Computed values

compound  space group  method  result
Hf6O  #148  r2SCAN meta-GGA  mean phonon frequency ⟨ω⟩ for Hf atoms 121 cm⁻¹; mean phonon frequency ⟨ω⟩ for O atoms 403 cm⁻¹
NbOI2  C2  r2SCAN+rVV10  mean phonon frequency ⟨ω⟩ for Nb atoms 205 cm⁻¹; mean phonon frequency ⟨ω⟩ for O atoms 382 cm⁻¹; mean phonon frequency ⟨ω⟩ for I atoms 100 cm⁻¹
beta-LiFePO4  -  r2SCAN+U  mean phonon frequency ⟨ω⟩ for Li atoms 363 cm⁻¹; mean phonon frequency ⟨ω⟩ for Fe atoms 201 cm⁻¹; mean phonon frequency ⟨ω⟩ for P atoms 643 cm⁻¹; mean phonon frequency ⟨ω⟩ for O atoms 508 cm⁻¹
Mg3In2Se6  R3  r2SCAN+rVV10  mean phonon frequency ⟨ω⟩ for Mg atoms 251 cm⁻¹; mean phonon frequency ⟨ω⟩ for In atoms 123 cm⁻¹; mean phonon frequency ⟨ω⟩ for Se atoms 137 cm⁻¹
Tl2MoO4  C2  r2SCAN meta-GGA  mean phonon frequency ⟨ω⟩ for Tl atoms 46 cm⁻¹; mean phonon frequency ⟨ω⟩ for Mo atoms 279 cm⁻¹; mean phonon frequency ⟨ω⟩ for O atoms 380 cm⁻¹
Ca7H12Cl2  #174  r2SCAN meta-GGA  mean phonon frequency ⟨ω⟩ for Ca atoms 188 cm⁻¹; mean phonon frequency ⟨ω⟩ for H atoms 892 cm⁻¹; mean phonon frequency ⟨ω⟩ for Cl atoms 167 cm⁻¹
CaMn7O12  #204  r2SCAN+U  mean phonon frequency ⟨ω⟩ for Ca atoms 164 cm⁻¹; mean phonon frequency ⟨ω⟩ for Mn atoms 277 cm⁻¹; mean phonon frequency ⟨ω⟩ for O atoms 395 cm⁻¹
CuMnVO4  #63  r2SCAN+U  mean phonon frequency ⟨ω⟩ for Cu atoms 105 cm⁻¹; mean phonon frequency ⟨ω⟩ for Mn atoms 179 cm⁻¹; mean phonon frequency ⟨ω⟩ for V atoms 388 cm⁻¹; mean phonon frequency ⟨ω⟩ for O atoms 414 cm⁻¹